Calculated properties

[r2SCAN ΔSCF on r2SCAN+rVV10 geometries] clean TiN(100), N atom (bonded to 2 C and Si) of intact adsorbed SiH(NMe2)3, adsorbed at a surface density of 0.86 × 10¹⁴ per cm² (remark: not checked against measurements): initial-state part of the N 1s shift (relative to N bonded to 2 C and Si in gaseous SiH(NMe2)3, after adding the adsorbate-free surface's work function) = 0.14 eV